DFT results

r2SCAN+rVV10 gives a surface Ge atom (bonded to 2 H and 2 Ge; 0.1 Å above the adsorbate-free surface's top heavy atom) beside reacted tBuOH (split into C4H9O (on Si) and H (on Ge)) on Si$_{0.5}$Ge$_{0.5}$(100)-2×1 with 1 ML of H (one on every dimer atom) (coverage 0.82 per nm²) (remark: one random arrangement of the alloy; other products may be lower) a distance from Ge to its nearest bonded H neighbour of 1.53 angstrom, a longest Ge–H bond length of 1.54 angstrom, a minimum Ge–Ge bond length of 2.42 angstrom and a longest Ge–Ge bond length of 2.43 angstrom.